formula	symmetry	functional	result
C$_{8}$H$_{16}$N$_{2}$O$_{4}$	P2$_{1}$/c, #14	r²SCAN+rVV10	closest C–H contact distance 1.09 Å; closest C–O contact distance 1.23 Å; closest C–N contact distance 1.35 Å; closest O–N contact distance 1.39 Å
NaV$_{4}$O$_{8}$	Cm, #8	r²SCAN+U	closest V–O contact distance 1.82 Å; closest Na–O contact distance 2.46 Å
Cs$_{2}$Ru(NO)Cl$_{5}$·2H$_{2}$O	P2$_{1}$/c, #14	r2SCAN	closest O–H contact distance 0.97 Å; closest O–N contact distance 1.14 Å; closest Ru–N contact distance 1.71 Å; closest H–Cl contact distance 2.07 Å; closest Ru–Cl contact distance 2.38 Å; closest Cs–O contact distance 3.05 Å
Sr$_{2}$AuP	Fm$\bar{3}$m, #225	r²SCAN+rVV10	closest Sr–Au contact distance 3.23 Å; closest Sr–P contact distance 3.23 Å
Y$_{2}$Sn$_{3}$	P$\bar{1}$, #2	r2SCAN	nearest-neighbour Sn–Sn distance 2.90 Å; closest Y–Sn contact distance 3.03 Å
YCo$_{4}$In$_{6}$	C2, #5	r2SCAN	nearest-neighbour Co–Co distance 2.32 Å; closest Co–In contact distance 2.57 Å; closest Y–Co contact distance 3.20 Å
Cs2LaF6	P-62m	r2SCAN	closest La–F contact distance 2.41 Å; closest Cs–F contact distance 2.95 Å
PtGa5	P21/m	r2SCAN	nearest-neighbour Ga–Ga distance 2.48 Å; closest Pt–Ga contact distance 2.55 Å
Ir6Sn2B	Fm-3m	r2SCAN	closest Ir–B contact distance 2.07 Å; closest Ir–Sn contact distance 2.86 Å
HfCrAl	Amm2	r2SCAN	nearest-neighbour Cr–Cr distance 2.48 Å; closest Cr–Al contact distance 2.55 Å; closest Hf–Cr contact distance 2.96 Å
gamma-K$_{5}$YbMo$_{4}$O$_{16}$	-	r2SCAN	closest Mo–O contact distance 1.73 Å; closest Yb–O contact distance 2.20 Å; closest K–O contact distance 2.59 Å
Sr$_{3}$PdIn	C2/m, #12	r2SCAN	nearest-neighbour Pd–Pd distance 2.95 Å; closest Sr–Pd contact distance 3.01 Å; nearest-neighbour In–In distance 3.40 Å
Na₂US₃ (sodium uranium sulfide)	C2/m	r2SCAN	closest U–S contact distance 2.71 Å; closest Na–S contact distance 2.81 Å
CaCo4Zn8	I4/mmm	r2SCAN	nearest-neighbour Co–Co distance 2.44 Å; closest Co–Zn contact distance 2.49 Å; closest Ca–Zn contact distance 2.92 Å
TlIn₂UBr₈ (thallium indium uranium bromide)	P2/m	r²SCAN+rVV10	closest U–Br contact distance 2.78 Å; closest In–Br contact distance 2.86 Å; closest Tl–Br contact distance 3.21 Å
Li$_{2}$MgSiS$_{4}$	Pmn2$_{1}$, #31	r2SCAN	closest Si–S contact distance 2.13 Å; closest Li–S contact distance 2.39 Å; closest Mg–S contact distance 2.43 Å
Y$_{4}$ZnTe$_{3}$	Cmmm, #65	r²SCAN+rVV10	closest Y–Zn contact distance 2.87 Å; closest Y–Te contact distance 3.05 Å
RbTlRuBr6	P312	r²SCAN+rVV10	closest Ru–Br contact distance 2.50 Å; closest Tl–Br contact distance 2.86 Å; closest Rb–Br contact distance 3.36 Å
CaCr$_{2}$B$_{6}$	Immm, #71	r2SCAN	nearest-neighbour B–B distance 1.76 Å; closest Cr–B contact distance 2.13 Å; closest Ca–B contact distance 2.84 Å
BaPd$_{2}$InGa	P4/nmm, #129	r2SCAN	closest Pd–Ga contact distance 2.59 Å; closest Pd–In contact distance 2.72 Å; closest Ba–Pd contact distance 3.46 Å
Ni$_{5}$IrZn$_{4}$	P4/mmm, #123	r2SCAN	closest Ni–Zn contact distance 2.49 Å; closest Ni–Ir contact distance 2.58 Å
Li$_{8}$As$_{2}$Se	Immm, #71	r2SCAN	nearest-neighbour Li–Li distance 2.52 Å; closest Li–Se contact distance 2.56 Å; closest Li–As contact distance 2.60 Å
SrPt$_{2}$Sn$_{2}$	C2/m, #12	r2SCAN	closest Pt–Sn contact distance 2.67 Å; closest Sr–Pt contact distance 3.27 Å
C$_{8}$H$_{14}$K$_{2}$O$_{12}$	P2$_{1}$/c, #14	r²SCAN+rVV10	closest H–O contact distance 0.97 Å; closest H–C contact distance 1.09 Å; closest C–O contact distance 1.23 Å; closest K–O contact distance 2.70 Å
ordered Cs$_{0.5}$Na$_{0.5}$Br	P4/nmm, #129	r²SCAN+rVV10	closest Na–Br contact distance 2.74 Å; closest Cs–Br contact distance 3.52 Å
BaCu4TiO(PO4)4	P4/nmm	r2SCAN	closest P–O contact distance 1.53 Å; closest Ti–O contact distance 1.70 Å; closest Cu–O contact distance 1.93 Å; closest Ba–O contact distance 2.82 Å
C$_{4}$H$_{14}$N$_{12}$O$_{2}$	P2$_{1}$/c, #14	r²SCAN+rVV10	closest H–O contact distance 0.98 Å; closest H–N contact distance 1.02 Å; closest C–N contact distance 1.31 Å
K$_{3}$Ag$_{2}$NiF$_{9}$	P$\bar{3}$m1, #164	r²SCAN+U	closest Ni–F contact distance 1.97 Å; closest Ag–F contact distance 2.16 Å; closest K–F contact distance 2.97 Å
Al$_{2}$GeO	I$\bar{4}$2d, #122	r2SCAN	closest Al–O contact distance 1.96 Å; closest Al–Ge contact distance 2.44 Å
CoAlCl$_{6}$	C2, #5	r²SCAN+U+rVV10	closest Co–Cl contact distance 2.25 Å; closest Al–Cl contact distance 2.31 Å
Sc$_{2}$ZrPtO	P4/mmm, #123	r2SCAN	closest Sc–O contact distance 2.14 Å; closest Zr–O contact distance 2.21 Å; closest Zr–Pt contact distance 3.03 Å
Sc5ZrP6	C2/m	r2SCAN	closest Sc–P contact distance 2.65 Å; closest Zr–P contact distance 2.65 Å